Calculated properties

compound, system, theory, remark, result
amorphous 3:2:1 indium-gallium-zinc oxide, "Ga atom (bonded to 4 O at 1.82 to 1.87 Å) (the lower in coupling of 2 such), defect-free, quenched sample 6", r²SCAN with semicore states, "such values missed their lab check; a learned potential made the glass; the sign means little, as η is near 1", quadrupole interaction constant C_Q of the ⁷¹Ga nucleus 11.2 MHz
Si dangling bond (backed by two Si and one O) with added CH3 near the interface of HfO2/SiO2 on Si(001), "0.5 Å into the Si from interface 4, the lower (001) face of Si against SiO2", HISS, "one site in one model; the site was built around H, so may be tight; a lower structure may be missing; its depth differs with its charge; not checked against measurements", "E_bind (>0 = bound) relative to free CH3•, charge 0 before and after 3.48 eV; CH3 binding energy (positive = bound), free-radical reference, Fermi level at the top of the Si valence band 3.13 eV; energy to remove the bound CH3 as a free radical, with EF at mid-gap of Si 3.48 eV; binding energy of CH3 relative to the free radical (positive = bound), Fermi energy at the Si conduction band edge 3.48 eV"
β-Si3N4(10-10) with 4.5 NH2 and 4.5 NH per nm², "etch step (*N)2SiF2 + HF(g) + HF(g) → (*N)SiF3 + *NH + HF(g) (HF breaking the Si-N back bond, with a second HF as the proton's relay; once the site has reacted with 1 HF), 1.32 nm² cell", HSE06-D3(BJ)//r²SCAN+rVV10, not checked against measurements; a proton is already shared or passed in the adsorbed state, co-adsorption energy of the two reactant molecules (negative if bound) -1.76 eV
wurtzite GaN with 8.33% Mg and 8.33% Ti on the cation sublattice, "(0001) film at -2% biaxial strain, one quasi-random Ga40Mg4Ti4N48 cell, uniform polarization reversal through the layered hexagonal structure", PBEsol, not checked against measurements, "activation barrier for ferroelectric switching 545.7 meV per formula unit; energy of the polarization-reversed state with respect to the starting state, for a fixed dopant arrangement 3.2 meV per formula unit; spontaneous polarization Ps (half the switched charge along c) 139.2 μC/cm2"
COOH on I/Mo(110) at an I precoverage of 5.3 atoms/nm², 1.12 nm² cell, optB88-vdW//rev-vdW-DF2, the same calculation in rev-vdW-DF2 missed its lab check on clean surfaces, "ΔEf (vs. H2O(g), CH4(g), H2(g)) 1.15 eV; shift in adsorption energy vs. the clean surface (positive if weaker) 0.64 eV"
reaction HCl* → Cl* + H* on Si-terminated IrSi(011) (axes b < a < c) precovered with 10.2 P per nm², 1.57 nm² cell, harmonic transition-state theory on RPBE//rev-vdW-DF2, "the surface itself rearranges; the layer rearranges into a higher form than its reference, and a lower one may exist; an adsorbed state may be short-lived", "log₁₀(k_−1/s⁻¹), reverse step, per site with θ = 1 for each reacting adsorbate, T = 300 °C 7.5"
"aqueous conversion of [Cd(HSO4)(H2O)5]⁺ (octahedral, singlet, ligand bound by 1 sulfuryl O, protonated at sulfuryl O) to [Cd(HSO4)(H2O)6]⁺ (capped octahedral, singlet, ligand bound by 1 sulfuryl O, protonated at sulfuryl O)", "balanced by liquid water; ligand, in any protonation state: sulfate", LC-ωPBE-D3(BJ)/SMD//B3LYP-D4 with no outer waters, not checked against measurements, "standard Gibbs energy change (ΔG°, 25 °C) 13.9 kJ/mol"
reaction Ir(EtCp)(chd)(g) + 7/2 N2H4(g) → Ir(s) + C6H6(g) + 7 HCN(g) + 9 H2(g), "chd: 1,3-cyclohexadiene", RPBE//rev-vdW-DF2, "this method missed its lab check, putting depositions too far uphill", "E_elec(products) − E_elec(reactants) 6.49 eV; ΔG_rxn (200 °C, each gas at 1 bar) -4.35 eV; ΔG_rxn (300 °C, each gas at 1 bar) -6.10 eV; ΔG_rxn (400 °C, each gas at 1 bar) -7.88 eV"